Calculated properties

hexagonal NaSi$_5$N$_7$ (P6$_3$mc, no. 186) | r2SCAN | modulus of rigidity 152 GPa | Young's modulus E 374 GPa
WN (Pm-3m) | r2SCAN | modulus of rigidity 246 GPa | Young's modulus E 604 GPa [observed: WN (phase not stated): Young's modulus 390 GPa (single crystal)]
cubic intermetallic HfTiReAl (F$\bar{4}$3m, no. 216) | r2SCAN | modulus of rigidity 71 GPa | Young's modulus E 187 GPa
monoclinic calcium lead titanium oxide Ca$_4$PbTi$_3$O$_{12}$ (P2$_1$/c, no. 14) | PBEsol | modulus of rigidity 80 GPa | Young's modulus E 205 GPa